Calculated properties

Cu1 Pt2 Y1 (I4/mmm) | DFT (PBEsol) | density of states within about 0.2 eV of the Fermi level: 0.321 states/eV per atom | mean Fermi velocity: 6.530 10⁵ m/s | shear modulus (Hill average): 54.77 GPa | Young's modulus (Hill average): 147.5 GPa | elastic constant C11: 199.1 GPa | elastic constant C12: 139.1 GPa
I2 P1 Sb1 Sr4 (P2/m), Sn-for-Sb substitution, 1/4 substitution | r2SCANh | computed widest gap near the Fermi level: 1.057 eV | computed gap between filled and empty levels: 1.057 eV | net spin moment of the cell: 1 μB | largest spin moment on one atom: 0.290 μB
Mg2Zn3Se4Te (R3m), (11-20) surface, 4.1 Å film | DFT (PBEsol) | ionization energy: 5.83 eV
Al1 Pt1 Ru1 Zn1 (110) (F-43m), 4.2 Å thick film | r2SCAN+SOC | work function: 4.78 eV
CoCuSn4 (P4/mmm), (101) surface, 14.4 Å film | HSE12s | density of states within about 0.2 eV of the Fermi level: 0.307 states/eV per atom
In1 N6 Sc2 Y3 (C2/m) | DFT (PBEsol) | formation energy: -1.52 eV/atom
Au3 Pt1 (P-6m2) | r2SCAN meta-GGA | lattice constant a: 2.844 Å | lattice constant c: 9.671 Å | density: 19.27 g/cm³ | mean distance to the nearest neighbour: 2.844 Å | shortest distance between two atoms: 2.844 Å
Cr1 Rh4 Ti5 (P4/mmm) | PET-OMat-S (machine-learned potential) | formation energy: -0.63 eV/atom
Co1 Nb1 Te2 (P3m1) | HSE03 | computed band gap: 0.71 eV
Cr1 Fe2 Ta4 V1 (P4/mmm) | r2SCAN meta-GGA | density: 13.27 g/cm³ | mean distance to the nearest neighbour: 2.667 Å | lattice constant a: 6.164 Å | lattice constant c: 6.183 Å | mean distance from Cr to its 8 nearest neighbours: 2.671 Å | mean distance from V to its 8 nearest neighbours: 2.682 Å
F6 Fr2 Lu1 Rb1 (110) (Fm-3m), 6.8 Å thick film | DFT (PBEsol) | electron affinity: 1.62 eV
Co2 Hf1 Ni1 Si5 (P3m1), Ge-for-Si substitution (site 5 of 5), 1/20 substitution | r2SCAN meta-GGA | substitution energy: 0.56 eV
In1 Mg2 Rh3 (Cmmm) | DFT (PBEsol) | bulk modulus: 145 GPa
Nb1 Ru2 Zn1 (Immm) | r2SCAN meta-GGA | elastic Debye temperature: 400.7 K
La2 O7 Ti2 (110) (C2/m), 11.6 Å thick film | vdW-DF-cx | ionization energy: 5.83 eV
Ag3 Ga2 Zn3 (C2/m) | r2SCAN meta-GGA | volume: 16.2 Å³/atom